Relaxed structures from a DFT study of B on Ga's site at the Ga core of the 30° Shockley partial in GaAs (F-43m)

They can include metastable forms and reference structures, such as a clean host or a free molecule. Learned potentials proposed many of the starting structures, and made any amorphous part.

The defect in the dipole's cell (As288BGa287), relaxed in r2SCAN:
576
Lattice="21.4436 -19.6645 0.9696 20.3312 19.6645 -0.8532 0 0 16.0337" pbc="T T T"
As 12.494 9.413 -0.363
Ga 28.728 10.214 -0.285
As 17.196 6.137 -0.184
As 24.152 6.122 -0.153
Ga 19.517 6.944 -0.151
Ga 26.459 6.934 -0.206
As 19.488 9.398 -0.164
As 26.428 9.385 -0.209
Ga 14.825 10.234 -0.241
Ga 21.805 10.208 -0.157
As 14.845 12.7 -0.219
Ga 17.262 3.685 -0.118
Ga 24.221 3.67 -0.1
As 21.804 12.663 -0.121
Ga 17.18 13.499 -0.136
Ga 24.115 13.476 -0.149
As 24.135 15.931 -0.074
As 17.238 15.955 -0.052
Ga 22.033 0.399 0.045
Ga 19.571 16.783 -0.022
As 12.971 -0.458 0.142
Ga 15.217 0.414 0.053
Ga 26.88 -2.843 0.227
Ga 12.989 -2.92 0.288
As 31.655 -3.568 0.384
Ga 10.732 -6.31 0.471
Ga 31.626 -6.053 0.487
As 10.759 -3.899 0.477
As 8.395 -7.016 0.597
Ga 6.099 -2.905 0.722
Ga 34.005 -2.799 0.868
As 6.134 -0.429 0.861
Ga 3.894 0.441 0.969
As 41.186 -0.417 1.091
Ga 38.883 0.415 1.145
As 4.217 2.884 1.206
As 34.163 -0.365 1.304
Ga 6.579 3.687 1.268
As 6.636 6.145 1.369
Ga 34.484 3.747 1.512
As 34.526 6.188 1.538
Ga 8.981 6.933 1.555
Ga 29.928 6.95 1.649
Ga 11.327 10.261 1.614
As 11.427 2.809 1.683
As 32.192 2.978 1.672
As 13.689 6.134 1.72
As 29.902 9.401 1.682
As 9.581 -0.624 1.766
Ga 13.743 3.677 1.797
Ga 27.691 3.67 1.841
As 27.63 6.124 1.783
Ga 16.016 6.955 1.802
As 15.996 9.414 1.78
As 22.962 9.389 1.843
Ga 18.323 10.221 1.836
Ga 25.273 10.199 1.804
As 25.264 12.651 1.836
As 30.054 -0.408 1.939
As 18.436 2.859 1.91
As 25.393 2.853 1.903
Ga 20.749 3.672 1.919
As 20.681 6.124 1.861
Ga 22.995 6.935 1.853
As 18.333 12.678 1.872
Ga 20.655 13.492 1.892
As 23.246 -0.418 2.037
Ga 25.556 0.403 1.989
As 20.7 15.948 1.976
Ga 23.018 16.776 1.958
As 16.283 -0.416 2.114
Ga 11.766 0.395 2.076
Ga 18.582 0.409 2.07
As 18.718 -16.788 2.21
Ga 21.033 -15.959 2.177
As 21.052 -3.683 2.188
Ga 16.412 -2.869 2.216
Ga 23.367 -2.868 2.187
As 21.102 -13.503 2.252
Ga 16.497 -12.67 2.315
Ga 23.423 -12.684 2.262
As 16.504 -10.22 2.336
As 23.45 -10.227 2.289
Ga 18.813 -9.405 2.291
Ga 25.775 -9.412 2.331
As 18.794 -6.952 2.273
As 25.771 -6.955 2.304
Ga 21.106 -6.136 2.255
As 14.119 -3.708 2.306
As 28.06 -3.675 2.278
Ga 30.381 -2.818 2.313
Ga 14.158 -6.163 2.351
Ga 28.096 -6.13 2.375
Ga 9.557 -3.013 2.409
Ga 32.176 0.644 2.395
As 30.449 -10.254 2.481
Ga 11.879 -9.453 2.464
As 11.864 -7.008 2.494
As 32.792 -6.926 2.53
Ga 7.237 -6.209 2.617
As 7.252 -3.762 2.671
Ga 7.489 0.412 2.748
Ga 35.133 -6.143 2.757
As 35.189 -3.687 2.85
Ga 37.542 -2.887 2.941
As 2.811 -0.423 2.974
Ga 0.52 0.421 3.034
As 37.782 -0.435 3.156
Ga 35.504 0.371 3.268
As 7.794 2.826 3.261
As 35.612 2.859 3.468
Ga 10.169 3.588 3.608
As 10.162 6.074 3.593
Ga 33.383 6.986 3.563
As 12.492 9.411 3.647
Ga 31.086 3.838 3.689
As 31.056 6.251 3.678
Ga 12.491 6.936 3.698
Ga 28.748 10.198 3.712
As 14.928 2.855 3.845
As 28.845 2.856 3.837
As 17.188 6.132 3.824
Ga 26.474 6.94 3.796
As 19.488 9.398 3.842
As 26.437 9.392 3.795
Ga 14.824 10.228 3.776
Ga 21.807 10.212 3.85
As 14.842 12.69 3.809
As 21.926 2.853 3.931
Ga 17.254 3.676 3.893
Ga 24.23 3.666 3.905
As 24.166 6.121 3.852
Ga 19.512 6.942 3.857
As 21.813 12.67 3.884
Ga 17.175 13.494 3.884
Ga 24.128 13.487 3.856
As 24.176 15.947 3.93
Ga 22.084 0.403 4.038
Ga 28.917 0.377 3.969
As 17.226 15.949 3.981
Ga 19.554 16.777 3.999
As 19.783 -0.415 4.061
As 26.635 -0.425 4.053
Ga 15.061 0.41 4.087
As 22.174 -16.783 4.176
Ga 17.573 -15.963 4.237
Ga 24.506 -15.954 4.186
As 17.584 -3.689 4.216
As 24.536 -3.692 4.217
Ga 19.886 -2.867 4.183
Ga 26.855 -2.868 4.248
As 12.735 -0.437 4.198
As 17.639 -13.504 4.302
As 24.58 -13.499 4.269
Ga 19.948 -12.683 4.266
Ga 26.913 -12.685 4.332
As 19.966 -10.226 4.293
Ga 22.282 -9.41 4.29
As 15.331 -6.965 4.341
As 22.268 -6.956 4.27
Ga 17.635 -6.141 4.279
Ga 24.589 -6.145 4.293
Ga 12.943 -2.887 4.299
As 13.053 -10.244 4.439
As 26.949 -10.224 4.35
Ga 15.352 -9.413 4.352
As 29.299 -6.932 4.406
As 31.659 -3.581 4.396
Ga 29.284 -9.405 4.458
Ga 10.674 -6.15 4.486
Ga 31.629 -6.063 4.498
As 10.639 -3.668 4.5
As 8.391 -7.012 4.601
Ga 6.167 -2.906 4.723
As 6.404 -0.44 4.818
Ga 34.036 -2.841 4.862
Ga 4.073 0.415 4.939
Ga 32.255 0.643 4.873
As 41.136 -0.423 5.138
Ga 38.846 0.417 5.219
As 4.244 2.872 5.203
As 34.374 -0.431 5.3
Ga 6.593 3.675 5.261
As 6.644 6.137 5.365
Ga 34.508 3.75 5.494
As 34.536 6.191 5.548
As 32.228 2.968 5.645
Ga 8.985 6.931 5.557
Ga 11.326 10.26 5.624
As 11.385 2.786 5.714
As 13.677 6.116 5.733
Ga 29.913 6.985 5.717
As 29.897 9.425 5.717
Ga 13.723 3.652 5.814
Ga 27.678 3.678 5.826
As 27.623 6.133 5.799
Ga 16.008 6.942 5.814
As 15.994 9.402 5.792
As 22.962 9.386 5.848
Ga 18.323 10.212 5.845
Ga 25.273 10.194 5.81
As 25.258 12.644 5.847
As 30.242 -0.355 5.946
As 18.442 2.859 5.913
As 25.383 2.852 5.919
Ga 20.754 3.671 5.923
As 20.684 6.124 5.865
Ga 22.998 6.933 5.854
As 18.339 12.669 5.881
Ga 20.66 13.488 5.898
Ga 18.605 0.409 6.039
As 20.711 15.945 5.978
Ga 23.028 16.78 5.954
As 16.311 -0.42 6.059
As 23.211 -0.422 6.078
Ga 25.505 0.4 6.054
As 18.708 -16.785 6.229
Ga 21.025 -15.956 6.193
As 21.045 -3.685 6.204
Ga 16.416 -2.873 6.209
Ga 23.357 -2.873 6.202
As 21.099 -13.5 6.264
Ga 16.504 -12.667 6.322
Ga 23.419 -12.677 6.273
As 16.506 -10.217 6.349
As 23.45 -10.221 6.298
Ga 18.813 -9.404 6.303
Ga 25.776 -9.407 6.343
As 18.791 -6.952 6.288
As 25.776 -6.949 6.313
Ga 14.164 -6.164 6.346
Ga 21.102 -6.138 6.269
As 14.123 -3.71 6.285
As 28.076 -3.661 6.286
Ga 30.402 -2.787 6.318
Ga 11.626 0.383 6.271
Ga 11.88 -9.449 6.443
As 11.868 -7.007 6.437
Ga 28.104 -6.122 6.382
As 30.449 -10.258 6.488
As 32.787 -6.928 6.545
Ga 7.233 -6.226 6.631
Ga 9.524 -3.013 6.624
As 7.226 -3.783 6.713
Ga 35.125 -6.137 6.782
As 35.163 -3.678 6.893
As 2.856 -0.417 6.92
Ga 7.345 0.432 6.947
Ga 37.513 -2.872 6.965
Ga 0.563 0.42 7.003
As 37.672 -0.412 7.221
As 9.514 -0.618 7.253
As 7.756 2.852 7.289
Ga 35.366 0.449 7.386
As 35.589 2.905 7.497
Ga 10.147 3.604 7.631
As 10.153 6.084 7.605
Ga 33.374 6.99 7.571
Ga 31.1 3.691 7.705
As 31.082 6.152 7.689
Ga 12.488 6.936 7.707
As 12.494 9.41 7.654
Ga 28.73 10.21 7.733
As 28.817 2.883 7.844
As 17.196 6.136 7.832
Ga 26.46 6.936 7.808
As 26.428 9.386 7.805
Ga 14.826 10.227 7.786
As 14.848 12.691 7.819
Ga 29.041 0.446 7.934
As 14.95 2.853 7.851
As 21.915 2.851 7.943
Ga 17.263 3.684 7.897
Ga 24.22 3.668 7.916
As 24.154 6.121 7.863
Ga 19.518 6.943 7.864
As 19.489 9.396 7.852
Ga 21.807 10.207 7.857
As 21.805 12.662 7.894
Ga 17.183 13.494 7.887
Ga 24.116 13.475 7.866
As 24.136 15.93 7.942
As 26.733 -0.409 8.044
As 17.242 15.95 7.977
Ga 19.574 16.779 8.003
As 19.734 -0.414 8.082
Ga 15.218 0.414 8.069
Ga 22.039 0.399 8.064
As 22.189 -16.784 8.176
Ga 24.518 -15.957 8.184
As 17.566 -3.685 8.228
As 24.545 -3.683 8.224
Ga 19.872 -2.866 8.195
As 12.971 -0.457 8.158
Ga 17.571 -15.96 8.256
As 17.637 -13.502 8.314
As 24.585 -13.501 8.27
Ga 19.948 -12.682 8.278
Ga 26.92 -12.696 8.334
As 19.969 -10.226 8.302
Ga 22.285 -9.408 8.3
As 22.274 -6.953 8.279
Ga 17.622 -6.139 8.29
Ga 24.594 -6.138 8.301
Ga 12.99 -2.92 8.304
Ga 26.865 -2.859 8.251
As 13.031 -10.224 8.449
As 26.951 -10.231 8.357
Ga 15.339 -9.413 8.362
As 15.315 -6.961 8.353
As 29.293 -6.936 8.415
As 31.641 -3.579 8.411
Ga 29.283 -9.41 8.466
Ga 10.733 -6.31 8.487
Ga 31.619 -6.06 8.509
As 10.759 -3.899 8.493
As 8.396 -7.018 8.613
Ga 6.101 -2.907 8.736
Ga 33.993 -2.778 8.895
As 6.136 -0.431 8.877
Ga 3.897 0.441 8.986
As 41.196 -0.421 9.129
Ga 38.897 0.409 9.199
As 4.218 2.884 9.223
As 34.076 -0.338 9.349
Ga 6.579 3.687 9.285
As 6.636 6.145 9.386
Ga 34.48 3.747 9.54
As 34.525 6.188 9.557
Ga 8.981 6.932 9.573
Ga 11.329 10.257 9.631
As 11.427 2.809 9.699
As 32.2 2.941 9.733
As 13.689 6.133 9.737
Ga 29.919 6.972 9.697
As 29.898 9.416 9.715
As 9.582 -0.624 9.78
Ga 13.744 3.676 9.813
As 27.622 6.137 9.805
Ga 16.017 6.95 9.821
As 15.999 9.408 9.801
Ga 25.273 10.199 9.82
As 18.435 2.858 9.926
As 25.381 2.855 9.925
Ga 20.748 3.671 9.935
Ga 27.672 3.685 9.86
As 20.681 6.124 9.877
Ga 22.994 6.935 9.868
As 22.962 9.388 9.858
Ga 18.326 10.216 9.854
As 18.339 12.673 9.891
As 25.264 12.651 9.851
Ga 20.659 13.488 9.91
As 30.078 -0.396 10.011
Ga 25.543 0.403 10.032
As 20.707 15.944 9.995
Ga 23.023 16.774 9.976
As 16.282 -0.415 10.13
As 23.237 -0.418 10.068
Ga 11.766 0.395 10.091
Ga 18.581 0.409 10.086
As 18.729 -16.792 10.23
Ga 21.04 -15.959 10.195
As 21.05 -3.683 10.208
Ga 16.412 -2.869 10.233
Ga 23.364 -2.869 10.209
As 21.104 -13.503 10.271
Ga 16.497 -12.671 10.332
Ga 23.424 -12.684 10.28
As 23.449 -10.228 10.307
Ga 18.812 -9.405 10.309
Ga 25.774 -9.413 10.349
As 18.793 -6.952 10.291
As 25.768 -6.956 10.322
Ga 21.105 -6.136 10.275
As 14.119 -3.706 10.324
As 28.051 -3.679 10.298
Ga 30.367 -2.816 10.334
As 16.504 -10.221 10.354
Ga 14.158 -6.161 10.37
Ga 28.093 -6.134 10.39
Ga 9.557 -3.013 10.425
As 30.449 -10.255 10.5
Ga 11.878 -9.447 10.486
As 11.864 -7.003 10.514
As 32.793 -6.932 10.546
Ga 7.237 -6.208 10.632
As 7.252 -3.762 10.687
Ga 32.14 0.667 10.722
Ga 35.126 -6.124 10.783
Ga 7.491 0.412 10.764
As 35.171 -3.659 10.883
Ga 37.533 -2.886 10.962
As 2.823 -0.425 10.995
Ga 0.536 0.42 11.058
As 37.735 -0.433 11.195
Ga 35.444 0.376 11.291
As 7.795 2.826 11.277
As 35.637 2.858 11.474
Ga 10.17 3.588 11.625
As 10.164 6.074 11.61
Ga 33.379 6.983 11.581
Ga 31.085 3.82 11.711
As 31.059 6.236 11.713
Ga 12.493 6.934 11.715
As 12.494 9.41 11.664
Ga 28.742 10.212 11.737
As 28.83 2.875 11.849
As 17.19 6.129 11.842
Ga 26.465 6.947 11.816
As 26.433 9.398 11.814
Ga 14.824 10.23 11.793
As 14.844 12.695 11.821
As 14.928 2.855 11.862
As 21.919 2.854 11.95
Ga 17.255 3.674 11.91
Ga 24.221 3.67 11.924
As 24.16 6.124 11.87
Ga 19.513 6.94 11.874
As 19.49 9.396 11.86
Ga 21.808 10.21 11.867
As 21.816 12.667 11.902
Ga 17.178 13.494 11.899
Ga 24.131 13.485 11.874
As 24.18 15.945 11.948
Ga 28.929 0.403 11.999
As 17.23 15.948 11.992
Ga 19.558 16.776 12.013
As 19.774 -0.417 12.081
As 26.65 -0.415 12.089
Ga 15.059 0.41 12.103
Ga 22.072 0.403 12.06
As 22.181 -16.783 12.195
Ga 24.51 -15.953 12.204
As 17.581 -3.691 12.235
As 24.542 -3.686 12.238
Ga 19.883 -2.869 12.202
As 12.734 -0.436 12.215
Ga 17.591 -15.96 12.251
As 17.64 -13.504 12.318
As 24.583 -13.497 12.287
Ga 19.95 -12.68 12.284
Ga 26.915 -12.684 12.35
As 19.967 -10.225 12.31
Ga 22.284 -9.407 12.308
As 22.272 -6.953 12.288
Ga 17.633 -6.143 12.297
Ga 24.593 -6.138 12.313
Ga 12.942 -2.886 12.317
Ga 26.862 -2.857 12.27
As 26.95 -10.222 12.367
Ga 15.349 -9.417 12.37
As 15.33 -6.968 12.359
As 29.298 -6.931 12.421
As 31.649 -3.601 12.394
As 13.05 -10.247 12.458
Ga 29.283 -9.404 12.476
Ga 10.673 -6.146 12.505
Ga 31.628 -6.077 12.512
As 10.638 -3.665 12.517
As 8.387 -7.002 12.621
Ga 6.169 -2.906 12.739
As 6.411 -0.44 12.836
Ga 33.972 -2.759 12.863
B 32.246 0.689 12.943
Ga 4.083 0.415 12.957
As 41.135 -0.423 13.151
Ga 38.845 0.419 13.227
As 4.247 2.872 13.221
As 34.08 -0.279 13.277
Ga 6.595 3.677 13.279
As 6.647 6.139 13.382
Ga 34.487 3.689 13.485
As 32.238 2.733 13.565
As 34.511 6.144 13.558
Ga 8.987 6.933 13.574
Ga 11.33 10.262 13.64
As 11.385 2.786 13.731
Ga 29.91 6.99 13.734
As 29.895 9.429 13.734
As 30.463 -0.235 13.844
Ga 13.724 3.652 13.832
Ga 27.669 3.686 13.841
As 13.677 6.116 13.75
As 27.618 6.139 13.815
Ga 16.009 6.941 13.83
As 15.996 9.402 13.806
Ga 25.271 10.195 13.831
As 18.44 2.859 13.932
As 25.376 2.855 13.935
Ga 20.751 3.672 13.943
As 20.682 6.124 13.885
Ga 22.995 6.935 13.874
As 22.961 9.387 13.867
Ga 18.324 10.212 13.861
As 25.258 12.645 13.867
As 18.341 12.668 13.896
Ga 20.661 13.488 13.914
As 20.714 15.944 13.993
Ga 23.03 16.78 13.97
As 16.306 -0.421 14.077
As 23.203 -0.422 14.094
Ga 18.599 0.409 14.058
Ga 25.495 0.401 14.073
As 18.716 -16.784 14.246
Ga 21.032 -15.952 14.21
As 21.044 -3.688 14.222
Ga 16.414 -2.873 14.227
Ga 23.357 -2.872 14.221
As 21.103 -13.496 14.28
Ga 16.484 -12.694 14.336
Ga 23.424 -12.67 14.29
As 23.459 -10.211 14.315
Ga 18.805 -9.414 14.32
As 18.787 -6.959 14.305
As 25.797 -6.925 14.33
Ga 21.1 -6.142 14.286
As 14.121 -3.711 14.302
As 28.124 -3.605 14.299
Ga 30.467 -2.706 14.308
Ga 11.626 0.384 14.289
As 16.495 -10.237 14.365
Ga 25.787 -9.39 14.359
Ga 14.163 -6.165 14.363
Ga 28.131 -6.083 14.397
As 30.452 -10.254 14.505
Ga 11.878 -9.449 14.46
As 11.867 -7.007 14.455
As 32.791 -6.926 14.558
Ga 9.524 -3.011 14.643
Ga 7.23 -6.22 14.651
As 7.226 -3.778 14.733
Ga 35.121 -6.107 14.776
As 35.154 -3.635 14.868
As 2.86 -0.417 14.933
Ga 37.513 -2.863 14.967
Ga 0.568 0.422 15.011
Ga 7.347 0.433 14.966
As 37.624 -0.401 15.195
As 9.515 -0.617 15.274
Ga 35.305 0.462 15.323
As 7.757 2.853 15.306
As 35.586 2.907 15.502
Ga 10.147 3.605 15.648
Ga 31.129 3.624 15.631
As 10.155 6.085 15.621
Ga 33.371 6.975 15.579
As 31.093 6.104 15.665
Ga 12.489 6.939 15.724
As 28.826 2.882 15.84
Ga 29.107 0.45 15.862
As 14.949 2.853 15.869
As 26.771 -0.396 16.025
As 21.916 2.851 15.961
As 19.73 -0.415 16.099
As 22.19 -16.783 16.193
Ga 24.519 -15.954 16.202
As 17.564 -3.687 16.245
As 24.558 -3.676 16.238
Ga 19.87 -2.867 16.211
Ga 17.569 -15.957 16.266
As 17.634 -13.502 16.329
As 24.587 -13.498 16.286
Ga 19.946 -12.681 16.292
As 19.97 -10.225 16.318
Ga 22.287 -9.405 16.316
As 22.279 -6.949 16.294
Ga 17.62 -6.142 16.306
Ga 24.602 -6.131 16.315
Ga 26.922 -12.692 16.35
As 26.954 -10.226 16.373
Ga 15.337 -9.42 16.376
As 15.314 -6.966 16.368
As 29.3 -6.925 16.431
As 13.029 -10.237 16.461
Ga 29.286 -9.403 16.48
